Simulation summary

Formula & Symmetry & Case & Method & Calculated direct gap E$_{g}$,dir [eV] \\
\hline
TiGeO$_{4}$ & Cmmm & at a pressure of 5 GPa & mBJ & 2.537 \\
Cd3Zn3Se2Te4 & Cm & on the lattice of Cd3Zn3S2Te4 & HSE06 & 1.293 \\
Cd3SnS3Te & R3m & on the lattice of Cd3ZnS3Te & HSE06 & 1.718 \\
LuBiO$_{3}$ & R$\bar{3}$ & constrained to the LaBiO$_{3}$ lattice & TASK & 4.720 \\
Cu$_{2}$InAlS$_{2}$Se$_{2}$ & P1 & - & HSE06 & 1.770 \\
Zn$_{4}$HgSeTe$_{4}$ & I$\bar{4}$ & - & PBEsol & 0.745 \\
RbYSeTe & R3m & - & DD-RSH-CAM & 3.381 \\
AgCdInSe$_{3}$ & Cm & - & TASK & 0.832 \\
ordered Hg$_{0.25}$Mg$_{0.75}$Te & Amm2 & under uniaxial strain of +2% in the [001] direction, other dimensions fixed & v2-sregTM & 1.158 \\
Al$_{3}$B$_{2}$As$_{5}$ & R3m & constrained to the Ga$_{3}$B$_{2}$As$_{5}$ lattice & TASK & 1.043 \\
ScInGaN$_{3}$ & P3m1 & under uniaxial strain of +1.5% in the [0001] direction & LDA & 1.572 \\
BaAlGaB$_{2}$O$_{7}$ & R3 & under uniaxial strain of +1.2% in the [11$\bar{2}$0] direction & DD-RSH-CAM & 8.904 \\
Ba$_{3}$Sr$_{3}$As$_{4}$P$_{2}$ & P$\bar{6}$2m & - & PBEsol & 0.579 \\
AlPbO$_{3}$ & P$\bar{3}$1m & - & HSE12 & 1.817 \\
ScInAlN$_{3}$ & P3m1 & under uniaxial strain of -0.75% in the [1$\bar{1}$00] direction & TPSS & 2.256 \\
CsPbCO3F & P-6m2 & - & EV93 & 4.235 \\